Compound, System, Method, Remark, Result
wurtzite AlN with 16.7% Sc on the cation sublattice, "(0001) film at -3% biaxial strain, one quasi-random Al40Sc8N48 cell", PBEsol, the same calculation in r2SCAN+rVV10 missed its lab check, optical permittivity perpendicular to c 4.96; optical permittivity along c 5.22
a-SiO2 (4.1 OH/nm²), "etch step (*O)3SiCl + HF(g) → (*O)2SiClF + *OH (HF breaking the Si-O back bond), at the Si that starts bonded to O at 1.61, O at 1.63, O at 1.64 and Cl at 2.01 Å, whose 1.64 Å bond breaks, 1.45 nm² cell", rev-vdW-DF2//r2SCAN+rVV10, "r2SCAN+rVV10 missed its lab check on barriers; one patch of a glass that a learned potential made; one site of one small amorphous model; the surface is metastable, as it has a lower form", activation barrier (from the adsorbed state) 1.29 eV; transition-state energy (relative to the separated reactants) 0.65 eV; reverse barrier 1.82 eV